Computed values

4H-SiC [P63mc], Sc on Si's site next to interstitial H, 4H polytype, charge -2, Cs symmetry
functional: RPBE at r2SCAN's lattice
average distance between the defect H and its 3 neighbouring Si atoms in a supercell of 96 lattice sites sampled at a single k-point: 1.845 Å